DFT results

crystal & case & theory & remark & log10 of the gas pressure in bar (25 °C) & log10 of the gas pressure in bar (100 °C) & log10 of the gas pressure in bar (400 °C) \\
\hline
an extra N atom in amorphous Ru37Ta37N26 & mean over cells, most stable site half filled in equilibrium with ideal N2 gas & RPBE on rescaled r²SCAN geometries & not checked against measurements; a learned potential made the glass & -15.3 & -10.3 & -1.7 \\
excess nitrogen atom in a-W$_{64}$B$_{20}$N$_{16}$ & average over simulation cells, lowest-energy site half occupied, in equilibrium with N$_2$ treated as an ideal gas & RPBE on rescaled r²SCAN geometries & not checked against measurements; a site's energy may be too low, if the glass itself settled; a most stable site has a host atom moved to another place, and a lower one may have been missed; a cell of the glass isn't fully settled; a learned potential made the glass & -14.5 & -9.8 & -1.4 \\
excess hydrogen atom in a-TaC & average over simulation cells, lowest-energy site half occupied, in equilibrium with H$_2$ treated as an ideal gas & RPBE on rescaled r²SCAN geometries & not checked against measurements; the glass itself settled at a site, which makes this unsure; a learned potential made the glass & -0.6 & 0.9 & 3.6 \\